| Formula | Functional | Remark | ΔE_elec of reaction [eV] | Gibbs free energy change at 200 °C for gaseous reactants and products each at 1 bar [eV] | Gibbs free energy change at 300 °C for gaseous reactants and products each at 1 bar [eV] | Gibbs free energy change at 400 °C for gaseous reactants and products each at 1 bar [eV] |
|---|---|---|---|---|---|---|
| reaction Ru(EtCp)2(g) + 5 CH3CH2OH(g) → Ru(s) + 5 CH3CHO(g) + 7 C2H4(g) | RPBE//rev-vdW-DF2 | this method missed its lab check, putting depositions too far uphill | 4.85 | -1.01 | -2.05 | -3.09 |